DFT results

amorphous SiO$_2$ with 4.1×10¹⁴ OH/cm², tetrakis(dimethylamido)hafnium adsorbed on a full inhibitor layer of benzotriazole (bound by benzotriazole + OH* → C6H4N3* + H2O; 2.1 per nm²), less one molecule per cell,, slab cell with a surface area of 1.45 nm² / r2SCAN+rVV10 (remark: not checked against measurements; one patch of a glass that a learned potential made; the reference layer relaxed to a lower form; the slab has a lower form) / molecular adsorption energy (negative if bound): -0.96 eV
bare Ru(0001) slab, trimethylamine adsorbed, slab cell with a surface area of 1.01 nm² / RPBE//r2SCAN+rVV10 (remark: not checked against measurements) / molecular adsorption energy (negative if bound): -0.04 eV
amorphous WO$_3$ surface bearing 4.1 OH groups per square nanometer, a model of the native oxide on W metal, MoCl5 adsorbed on a full inhibitor layer of (dimethylamino)trimethylsilane (bound by SiMe3(NMe2) + H* → SiC3H9* + C2H7N; 2.7 per nm²), slab cell with a surface area of 1.46 nm² / r2SCAN+rVV10 (remark: not checked against measurements; one patch of a glass that a learned potential made) / molecular adsorption energy (negative if bound): -0.48 eV
bare Cu(111), (cyclopentadienyl)tris(dimethylamido)hafnium adsorbed on a full inhibitor layer of methanethiol (bound by MeSH → CH3S* + ½ H2; 6.1 per nm²), less one molecule per cell,, 1.48 nm² cell / optB88-vdW//r2SCAN+rVV10 (remark: not checked against measurements) / molecular adsorption energy (negative if bound): -1.07 eV
amorphous Si3N4 with 4.3 NH2 and 4.3 NH per nm², WCl5 adsorbed, 1.16 nm² cell / rev-vdW-DF2//r2SCAN+rVV10 (remark: not checked against measurements; includes a surface proton's move; one patch of a glass that a learned potential made; the slab has a lower form) / molecular adsorption energy (negative if bound): -2.08 eV
bare Mo(110) slab, MoCl5 adsorbed on a full inhibitor layer of C6H6 (bound by C6H6 → C6H5* + ½ H2; 2.6 per nm²), slab cell with a surface area of 1.54 nm² / rev-vdW-DF2//r2SCAN+rVV10 (remark: not checked against measurements; the adsorbed precursor is ionized, so this holds only at about one per cell) / molecular adsorption energy (negative if bound): -1.45 eV
amorphous Al2O3 with 7.2 OH per nm², H2 adsorbed on a full inhibitor layer of aniline (bound by aniline + OH* → C6H6N* + H2O; 4.5 per nm²), 1.11 nm² cell / ωB97M-V//r2SCAN+rVV10 (remark: r2SCAN+rVV10 missed its lab check on layers' densities and losses; one patch of a glass that a learned potential made; the slab has a lower form) / molecular adsorption energy (negative if bound): -0.09 eV
bare W(110) slab, MoF6 adsorbed on a full inhibitor layer of 3-hexyne (bound by hexyne → C6H9* + ½ H2; 3.4 per nm²), less one molecule per cell,, slab cell with a surface area of 1.48 nm² / r2SCAN+rVV10 (remark: not checked against measurements) / molecular adsorption energy (negative if bound): -3.46 eV